DFT results

O1-NiO2, nanosheet, 2 layers / r2SCAN+rVV10 / ionization energy 8.5 eV
SnGeO4(001) [P2_1/c, #14], 7.4 Å film / RPBE / ionization energy 7.1 eV